| Compound | System | Theory | Remark | Cl–Cu bond length to the surface [Å] | Height above the topmost non-hydrogen atom of the adsorbate-free surface [Å] |
|---|---|---|---|---|---|
| pristine Cu2O(111) | Cl atom (bonded to Cu of the surface) of reacted SiH2Cl2 (split into ClH2Si (on Cu and O) and Cl (on Cu)), coverage 0.81 per nm² | r2SCAN+rVV10 | another termination may be more stable; the surface is metastable, as it has a lower form; includes a rearrangement of the slab; other products may be lower | 2.12 | 1.4 |